Calculations on tetragonal Pt3ThB (111) in P4mm with r2SCAN+rVV10 yield a surface energy of 1.64 J/m².